Formula & System & Method & Remark & Binding energy (positive if bound) relative to interstitial H 6.4 Å into the amorphous Al2O3 (Fermi level at the CBM of Si) [eV] \\
\hline
H-decorated O vacancy close to the interface of Al$_2$O$_3$ on Si(001) & 0.2 Å into the amorphous Al2O3 from interface 1, the upper (001) face of Si against Al2O3 & DFT-HSE06 & one site in one model; its depth differs with its charge; not checked against measurements & -0.06 \\